First-principles data

1. Ta$_4$N$_5$ (I4/m), Y impurity, rich limits set by the pure elements or spontaneous vacancies, ignoring other compounds: r²SCAN (remark: not checked against measurements; this route is in doubt) equilibrium E$_a$ for interstitial diffusion from the ground-state site, Ta-rich 5.34 eV, equilibrium E$_a$ for interstitial diffusion from the ground-state site, N-rich 7.30 eV
2. NiSi2 (Fm-3m), dissolved Na, rich limits set by the pure elements or spontaneous vacancies, ignoring other compounds: r²SCAN (remark: not checked against measurements) equilibrium E$_a$ for interstitial diffusion from the ground-state site, Ni-rich 5.09 eV, equilibrium E$_a$ for interstitial diffusion from the ground-state site, Si-rich 4.92 eV
3. V2N (P-31m), dissolved Ti, rich limits set by the pure elements or spontaneous vacancies, ignoring other compounds: RPBE on r²SCAN geometries (remark: not checked against measurements; this route is in doubt) equilibrium E$_a$ for interstitial diffusion from the ground-state site, V-rich 6.67 eV, equilibrium E$_a$ for interstitial diffusion from the ground-state site, N-rich 7.95 eV
4. W2C (P-31m), dissolved Ta, rich limits set by the pure elements or spontaneous vacancies, ignoring other compounds: optB86b-vdW on r²SCAN geometries (remark: not checked against measurements) equilibrium E$_a$ for interstitial diffusion from the ground-state site, W-rich 8.00 eV, equilibrium E$_a$ for interstitial diffusion from the ground-state site, C-rich 8.08 eV
5. Mo$_3$Si (Pm$\bar{3}$n), Cu impurity, rich limits set by the pure elements or spontaneous vacancies, ignoring other compounds: optB86b-vdW on r²SCAN geometries (remark: not checked against measurements) equilibrium E$_a$ for interstitial diffusion from the ground-state site, Mo-rich 5.87 eV, equilibrium E$_a$ for interstitial diffusion from the ground-state site, Si-rich 4.65 eV
6. NbC (Fm-3m), dissolved Rh, rich limits set by the pure elements or spontaneous vacancies, ignoring other compounds: optB86b-vdW on r²SCAN geometries (remark: not checked against measurements; this route is in doubt) equilibrium E$_a$ for interstitial diffusion from the ground-state site, Nb-rich 6.33 eV, equilibrium E$_a$ for interstitial diffusion from the ground-state site, C-rich 6.45 eV
7. TiSi$_2$ (Cmcm), Mo impurity, rich limits set by the pure elements or spontaneous vacancies, ignoring other compounds: RPBE on r²SCAN geometries (remark: not checked against measurements) equilibrium E$_a$ for interstitial diffusion from the ground-state site, Ti-rich 4.91 eV, equilibrium E$_a$ for interstitial diffusion from the ground-state site, Si-rich 5.80 eV
8. Ta$_2$C (P$\bar{3}$m1), Sn impurity, rich limits set by the pure elements or spontaneous vacancies, ignoring other compounds: RPBE on r²SCAN geometries (remark: not checked against measurements) equilibrium E$_a$ for interstitial diffusion from the ground-state site, Ta-rich 8.20 eV, equilibrium E$_a$ for interstitial diffusion from the ground-state site, C-rich 9.19 eV
9. IrSi (Pnma), Nb impurity, rich limits set by the pure elements or spontaneous vacancies, ignoring other compounds: optB86b-vdW on r²SCAN geometries (remark: not checked against measurements) equilibrium E$_a$ for interstitial diffusion from the ground-state site, Ir-rich 3.60 eV, equilibrium E$_a$ for interstitial diffusion from the ground-state site, Si-rich 4.22 eV
10. Ta (Im$\bar{3}$m), Pd impurity: PBEsol on r²SCAN geometries (remark: the same calculation in r2SCAN missed its lab check) activation energy for interstitial diffusion at equilibrium, referenced to the most stable site 4.51 eV
11. MoN (Pnma), Li impurity, rich limits set by the pure elements or spontaneous vacancies, ignoring other compounds: optB86b-vdW on r²SCAN geometries (remark: not checked against measurements; the perfect host can distort, which makes this less sure; this route is in doubt) equilibrium E$_a$ for interstitial diffusion from the ground-state site, Mo-rich 6.16 eV, equilibrium E$_a$ for interstitial diffusion from the ground-state site, N-rich 7.24 eV